{"compound": "intermetallic MgPd2In", "space_group": "P4/mmm", "method": "r2SCAN", "quadrupole coupling size (Pd) [MHz]": 18.2, "highest NQR line (Pd) [MHz]": 5.46, "field gradient Vzz (In) [×10²¹ V/m²]": -2.69, "field gradient's asymmetry (In)": 0.00, "quadrupole coupling size (In) [MHz]": 50.2, "highest NQR line (In) [MHz]": 8.37}
{"compound": "Am2O2S", "space_group": "P-3m1", "method": "r2SCAN", "theoretical band gap with spin-orbit coupling [eV]": 0.00}
{"compound": "C5H9N2O8Yb", "space_group": "C222_1", "method": "r²SCAN+rVV10", "electrons per atom (filled shells, Yb 4f)": 13, "band centre from the valence band top (filled shells, Yb 4f) [eV]": -1.15, "electrons per atom (filled shells, C 2p)": 2.0, "band centre from the valence band top (filled shells, C 2p) [eV]": -5.84, "electrons per atom (filled shells, O 2p)": 4.7, "band centre from the valence band top (filled shells, O 2p) [eV]": -2.95}
{"compound": "silver tin selenide (AgSn2Se4)", "space_group": "I-4", "method": "r²SCAN+rVV10", "unscreened plasma energy of free electrons [eV]": 2.43, "least unscreened plasma energy over polarisations [eV]": 0.63, "lowest plasmon [eV]": 0.87, "interband onset [eV]": 1.00, "width of clear window above plasmon [eV]": 0.14, "sunlight absorbed by an opaque piece [%]": 68}
{"compound": "RbPaOBr4", "space_group": "C2/m", "method": "HSE06", "theoretical least direct gap [eV]": 3.88, "theoretical band gap with spin-orbit coupling [eV]": 3.49, "theoretical least direct gap with spin-orbit coupling [eV]": 3.67}
{"compound": "Au6Zn7", "space_group": "R-3m", "method": "r2SCAN", "states at the Fermi level per eV per atom of its element (Au 5d)": 0.055, "states at the Fermi level per eV per atom of its element (Zn 3d)": 0.005}
{"compound": "intermetallic V2CoRh6", "space_group": "Fmmm", "method": "r2SCAN", "theoretical band gap [eV]": 0.00}
{"compound": "Na2BiScS4", "space_group": "P2/m", "method": "r2SCAN", "theoretical least direct gap with spin-orbit coupling [eV]": 1.97}
{"compound": "CoTe", "space_group": "R3m", "method": "r2SCAN", "volume [Å³/atom]": 19.2}
{"compound": "potassium actinium uranium sulfide (K3Ac3US8)", "space_group": "R-3m", "method": "r²SCAN+rVV10 shifted to the HSE06 gap", "onset of direct absorption at 1 per μm [eV]": 2.96, "theoretical onset above band gap [eV]": 0.09, "onset of direct absorption at 10 per μm [eV]": 4.69, "direct absorption at 589 nm [per μm]": 0.00, "efficiency of an ideal solar cell 0.5 μm thick by direct absorption [%]": 2.0}
{"compound": "Heusler InAg2Li", "method": "r2SCAN", "formation energy [eV/atom]": -0.22}
{"compound": "Ba3SrAg", "space_group": "P21/m", "method": "r2SCAN", "mean Bader charge (Ba) [e]": 0.64, "mean Bader charge (Sr) [e]": 0.03, "mean Bader charge (Ag) [e]": -1.86}